Computed values

Formula, Symmetry, System, Method, Remark, Result
W(NtBu)2(NMe2)2 adsorbed on bare Ta(110), -, "adsorbed as the whole molecule, 0.81 per square nanometre", rev-vdW-DF2, "the same calculation in r2SCAN+rVV10 missed its lab check; at best metastable, as a reacted form is lower in r2SCAN+rVV10", binding energy to the surface (negative if bound) -4.33 eV
"Mo/Al(111) (single adatom, 3% biaxial tensile strain)", -, -, DFT-PBEsol, not checked against measurements; functionals disagree on its spin, "surface migration energy by the hopping mechanism, easiest direction 0.687 eV; exchange diffusion barrier with a surface atom 0.124 eV"
H-covered InN(0001) with a 2×2 N-adatom reconstruction, -, "reaction Ga(CH3)3(g) + H* → Ga(CH3)2* + CH4(g) (exchange with a surface group; the molecule's C atom bonds to the surface group's H atom, and the rest of the molecule stays on the surface) at a surface N adatom, 1.30 nm² surface cell", r2SCAN+rVV10, not checked against measurements, "adsorption energy of the reactant before it reacts (negative values mean binding) -0.85 eV; reaction energy with both reactants and products at infinite separation -0.91 eV; energy of reaction from isolated reactants to adsorbed products, before any product desorbs -1.17 eV; desorption energy E_des (gaseous product) 0.26 eV"
"layered hexagonal Zn0.67Mg0.33O, held flat, with In substituted on 8.33% of cation sites and 4.17% of cation sites left vacant for charge compensation", -, "zero external stress, random alloy modelled by one Zn26Mg16In4O48 SQS", DFT-PBEsol, not checked against measurements, lattice parameter a 3.481 Å; c lattice parameter 4.374 Å
wurtzite-type GaN with calcium substituted on 8.33% and zirconium on 8.33% of the cation sites, -, "(0001) film with εxx = εyy = +2% in the film plane, one Ga40Ca4Zr4N48 SQS supercell, all dipoles reversed together via the layered hexagonal structure", DFT-r2SCAN, not checked against measurements, "energy barrier for polarization reversal 346.7 meV per formula unit; relative energy of the reversed state (initial state = 0, dopants not redistributed) 10.5 meV per formula unit; Ps along c (ΔP/2) 114.3 μC/cm2"
a single Al adatom on Cu(111) under 3% of biaxial tension, -, -, transition-state theory on RPBE with r2SCAN+rVV10's prefactor, "not checked against measurements; only a scale, as the barrier is under 3 kT", "surface-diffusion hop rate per path, lowest-barrier direction, 25 °C 6.4e+11 s⁻¹; surface-diffusion hop rate per path, lowest-barrier direction, 100 °C 8.5e+11 s⁻¹; surface-diffusion hop rate per path, lowest-barrier direction, 250 °C 1.2e+12 s⁻¹; surface-diffusion hop rate per path, lowest-barrier direction, 400 °C 1.4e+12 s⁻¹"
2H-aluminium nitride, -, "Ta_{Al} center, charge -1, spin 3/2, about Cs symmetry, nucleus: Al with 4 N at 1.82 to 1.90 Å, 3.21 Å from the atom with the most spin, mean of 2 alike", DFT-HSE06, sensitive to the k-mesh; the isotropic part lacks core polarization, aluminum-27 A-tensor principal value closest to zero 19.0 MHz; aluminum-27 A-tensor principal value ranked second by magnitude 19.4 MHz; principal ²⁷Al hyperfine coupling of largest magnitude 22.2 MHz
amorphous In-Ga-Zn oxide (In:Ga:Zn = 1:4:1), -, "O atom (neighbours Ga at 1.81 Å (which has 5 O), Ga at 1.89 Å (5 O), Ga at 1.95 Å (5 O)), defect-free, quenched sample 8, 1 eV broadening, energy scale calibrated to ZnO's measured peak", r2SCAN with a full core hole, not checked against measurements; a learned potential made the glass, O K-edge absorption intensity at the top of peak 1 of 4 (as a cross section) 0.88 Mb; peak absorption cross section at the oxygen K edge (2nd peak out of 4) 1.03 Mb; photoabsorption cross-section σ at the 3rd of 4 O K-edge peaks 0.80 Mb; O K-edge absorption cross section at the 4th of 4 peaks 0.43 Mb
amorphous In-Ga-Zn oxide (In:Ga:Zn = 1:3:2), -, "In atom (bonded to 5 O; to 6 O without the defect; 2.15 Å from the defect) at an O vacancy (charge +2; the missing O was bonded to 1 In, 2 Ga and 1 Zn; nearest metals In at 2.1 Å, Zn at 2.3 Å, Ga at 2.4 Å, Ga at 2.4 Å and In at 2.8 Å)", DFT-r2SCAN, "such values missed their lab check, which had only other elements; a learned potential made the glass", ¹¹⁵In quadrupole coupling C_Q (eQV_zz/h) 229 MHz; electric field gradient asymmetry parameter 0.38
an extra Ge atom in amorphous Ru50Zr50, -, "relaxed from the largest voids, mean over sites", PBEsol on r2SCAN geometries, the same calculation in r2SCAN missed its lab check; a learned potential made the glass; single hops understate the barrier to diffusion, min Em (single hop) 1.17 eV
the gas-phase silylation Co(acac)2 + SiH2Cl2 → Co(SiHCl2)(acac) + Hacac, -, "Hacac: acetylacetone (enol), acac: acetylacetonate", ωB97X-D3(BJ), -, length of the new cobalt–silicon bond in the first reaction product 2.38 Å; Mayer's bond order for the new cobalt-silicon bond in the first-listed product 0.94; net atomic charge of Co in the first product by Hirshfeld partitioning 0.38 e; new H–O bond length in the second product 1.01 Å; Mayer bond order of the new H-O bond in the second product 0.86
the reaction CH2C(O)CHC(O)O* → CHC(O)CHC(O)O* + H* on Pt(111), -, -, rev-vdW-DF2, this method missed its lab check, activation energy (Ea) relative to the adsorbed reactant state 0.99 eV
"clean GaAs(110), strained by −3.0% in its plane", -, "neutral Zn atom on Ga's site, 1.27 nm² cell", r2SCAN+rVV10, this method missed its lab check, "segregation energy from the sixth atomic layer to the top atomic layer, negative if favourable 0.00 eV; E_seg(6→2), negative = favourable 0.00 eV; segregation energy from the sixth atomic layer to the third atomic layer, negative if favourable 0.02 eV; E(layer 4) − E(layer 6) 0.00 eV"
Q³ α-cristobalite SiO2(101) surface (4.9 SiOH nm⁻²), -, "band of the rock of CH3 bonded to C (mixed with the C-C stretch of CH3 bonded to C; rock of CH2 bonded to C and N; the 2nd highest in wavenumber of 7 such; 6 modes per cell) at the reacting site after the step O-H* + Hf(NEt2)4 → O-Hf(NEt2)3* + HNEt2, cell area 1.6 nm²", r2SCAN+rVV10, the product may have lower forms, share of the assigned vibration in the band 49 %
the reaction Si2H6* → SiH3SiH2* + H* on Si-terminated tetragonal WSi2(112) precovered with 9.6 Si per nm², -, 1.24 nm² cell, r2SCAN+rVV10//rev-vdW-DF2, the same calculation in rev-vdW-DF2 missed its lab check on clean surfaces' barriers; the surface itself rearranges, "activation energy (Ea) relative to the adsorbed reactant state 0.26 eV; activation energy of the reverse reaction from the separately adsorbed products 1.38 eV; saddle-point energy with respect to the gaseous reactant -0.46 eV; change in apparent activation energy relative to the clean surface, both measured from the gas phase -0.38 eV"
scandium trialuminide (Al3Sc), Pm-3m, "Cu3Au-type structure, (111) biaxial tension, in-plane strains equal, out-of-plane direction relaxed", DFT-r2SCAN, past the first instability in r2SCAN, "in-plane normal stress along [1-10] at maximum stress (tension positive) 14.4 GPa; normal stress σ acting in the plane at 90° to [1-10], at the highest point of the stress-strain curve (σ > 0 in tension) 14.4 GPa; shortest interatomic distance d(Al–Sc) at the highest stress for pairs that were neighbours before straining 2.95 Å; longest Al-Sc distance at maximum stress among pairs that are neighbours in the undeformed lattice 3.46 Å; shortest Al–Al bond length at peak stress among bonds present in the unstrained crystal 2.95 Å; largest separation of initially neighboring aluminum atoms at the highest stress reached 3.46 Å"
transition state of the gas-phase addition MoO2(acac)2 + HCHO → Mo(HCOO)(acac)2(OH), -, "triplet path, step 1 of 2; acac: acetylacetonate", ωB97X-D3(BJ), -, H-C internuclear distance for the bond broken in going from reactants to products 1.14 Å; H-C Mayer bond order (bond broken by the reaction) 0.80; separation of the hydrogen and oxygen atoms between which the reaction forms a bond 1.78 Å; Mayer bond index of the H-O bond that the reaction creates 0.13; separation of the carbon and oxygen atoms between which the reaction forms a bond 4.40 Å; Mayer bond index of the C-O bond that the reaction creates 0.00
the reaction SiH2I2* → SiHI2* + H* on Si-terminated Mo3Si(110) precovered with 5.9 I per nm², -, 1.35 nm² cell, optB88-vdW//rev-vdW-DF2, "the same calculation in rev-vdW-DF2 missed its lab check on clean surfaces' barriers; the layer rearranges into a higher form than its reference, and a lower one may exist", activation energy (Ea) relative to the adsorbed reactant state 1.20 eV; activation energy of the reverse reaction from the separately adsorbed products 0.31 eV
B–O bond scission by HF(aq) in the B(OH)2-OSi(OH)3 cluster model of borosilicate glass, -, "1 M etchant, 2 more waters treated explicitly, associative channel", ωB97M-V/C-PCM//B3LYP-D4, this method missed its lab check; the change with temperature is unreliable, log10 of the Eyring rate constant per bond (s⁻¹) at 80 °C and 1 M etchant 2.0
zinc-blende CdTe, F-43m, interstitial Li, DFT-HSE06, a lower state may be missing; this method missed its lab check, max. stable charge state q 1 e; lower end of the stable charge-state range 0.00 e
β-Si3N4(0001) surface terminated with 6.0 NH2 and 6.0 NH per nm², -, "band of the Si-N stretch of NH2 bonded to Si (mixed with the Si-N stretch of NH2 bonded to Hf and Si; 2 modes per cell) at the reacting site before the step N-HfCl2(NH2)* + NH3 → N-HfCl(NH2)2* + HCl (earlier: HfCl4 binds at N-H and loses Cl as HCl, then NH3 replaces the grafted group's Cl with NH2, releasing HCl), cell area 1.5 nm²", DFT-PBEsol, -, average length of the stretching bonds 1.745 Å
alpha-AlF3, R-3c, Ba on Al's site, DD-RSH-CAM, this charge state isn't settled, "closest barium–fluorine distance, charge state -1 2.34 Å; off-center displacement of Ba (charge state -1) 0.43 Å"
the reaction Ru(dmbd)(CO)3* → Ru(CH3C(CH2)C(CH2)CH2)(CO)3* + H* on Al-terminated RuAl(100) precovered with 16.1 H per nm², -, "1.61 nm² cell, dmbd: 2,3-dimethylbutadiene", harmonic transition-state theory on rev-vdW-DF2, "this method missed its lab check on clean surfaces' barriers; may be too fast, as any rise to the separated fragments isn't counted", log10 k_fwd (s⁻¹) at 200 °C 5.4; log10 k_fwd (s⁻¹) at 300 °C 6.6; log10 k_fwd (s⁻¹) at 400 °C 7.5; log10 of the unblocked reaction probability per gas-surface encounter at 300 °C (no blocking by the layer) 0.0
near-interface N_O in an a-Al2O3/a-InGaZn4O7 stack, -, "site in the amorphous InGaZn4O7 film, 2.2 Å off interface 1, CN = 4 (Zn)", HISS, one site in one model; a metastable level in HSE06; includes a wider rearrangement of the stack; not converged with the cell's size; the same calculation in HSE06 missed its lab check, (+4/+3) charge transition level above the VBM of amorphous InGaZn4O7 2.40 eV; (+3/+2) charge transition level above the VBM of amorphous InGaZn4O7 1.49 eV
N_C–H complex near the interface between SiO2 and the polar faces of 4H-SiC, -, "4H-SiC(0001) Si-face/SiO2, interface no. 1, 3.9 Å on the semiconductor side", TASK, one site in one model; the passivant doesn't stay bonded at the defect; its depth differs with its charge; the same calculation in HSE06 missed its lab check, +2/0 CTL referenced to the 4H-SiC VBM 0.82 eV
3-layer stack of α-In2Se3-type Ga2Se3 (fourfold side down) in AbBcA BcCaB CaAbC stacking, -, "site order: bottom to top, uppercase = anion", optB86b-vdW, "not checked against measurements; rough, as the gap is nearly or fully closed", potential step ΔV (upper minus lower vacuum) -2153.6 mV; vertical electric polarisation P_2D (upwards taken as positive) -19.068 pC/m
ZnSe (F-43m) with I on 6.25% of the Se sites (1.4×10²¹ cm⁻³), -, "periodic array of neutral dopants, at the undoped r2SCAN lattice, no spin-orbit coupling", DFT-r2SCAN, the same calculation in HSE06 missed its lab check; the sampled k-points may miss some valleys, "EF − E_VBM 3.209 eV; increase in the optical gap ΔEg,opt 1.485 eV; electron optical mass 0.407 mₑ; ωp (unscreened) 2.16 eV"
"the aqueous conversion of [Co(C3H4N2)2(H2O)4]³⁺ (octahedral, singlet, ligand bound by 2 ring N, protonated at ring N ×2) to [Co(C3H4N2)2(H2O)4]³⁺ (octahedral, quintet, ligand bound by 2 ring N, protonated at ring N ×2)", -, "ligand, in any protonation state: imidazole", r2SCAN-D4/SMD//B3LYP-D4 with no outer waters, not checked against measurements, standard free energy change ΔG° at 25 °C 72.0 kJ/mol
"Cl-Si(100) surface (2×1, 1 Cl on each dimer atom)", -, "etch step (*Si)2(*SiCl)Si• + Cl2(g) → (*Si)2(*SiCl)SiCl + Cl(g) (the dangling bond taking Cl from Cl2), 1.18 nm² surface cell", r2SCAN+rVV10, this method missed its lab check on barriers; a higher saddle may lie on the way; semilocal DFT tends to lower or remove radicals' barriers, activation barrier relative to the adsorbed reactants 0.18 eV
monoclinic hafnium(IV) oxide, P21/c, "Si_{Hf}–W_{Hf} center, M_tot = 1 μ_B at q = +1, M_tot = 2 μ_B at q = 0, metastable state at q = 0", DFT-r2SCAN, such values missed their lab check, "energy released on relaxing charge state +1 from the equilibrium geometry of charge state 0 to its own 0.89 eV; Huang–Rhys factor S for relaxation in charge state +1 from the geometry of charge state 0 18; effective mode energy in charge state +1, one-dimensional +1/0 configuration coordinate 41 meV; energy released on relaxing charge state 0 from the equilibrium geometry of charge state +1 to its own 0.88 eV; Huang–Rhys factor S for relaxation in charge state 0 from the geometry of charge state +1 18; effective mode energy in charge state 0, one-dimensional +1/0 configuration coordinate 40 meV"
baddeleyite (zirconium(IV) oxide), -, "Ga_{Zr}–Ti_{Zr} center, charge 0, spin 1/2, about C1 symmetry, nucleus: O with 1 Ti at 1.96 Å and 1 Zr at 2.15 Å, with the most spin", r2SCAN on HSE06 geometries, "a lower, rearranged state exists; in a test radical the isotropic part was over 25% off the all-electron value", "isotropic part of the ¹⁷O hyperfine tensor -94.0 MHz; axial component of the ¹⁷O hyperfine tensor, (A∥ − A_iso)/2 -116 MHz"
a-InGaO (In:Ga = 1:2), -, "O atom (bonded to 3 Ga at 1.85 to 1.94 Å), defect-free, melt-quenched sample 6", DFT-r2SCAN, such values missed their lab check; a learned potential made the glass, electric quadrupole coupling constant C_Q of the O-17 nucleus 4.31 MHz; electric field gradient asymmetry parameter 0.59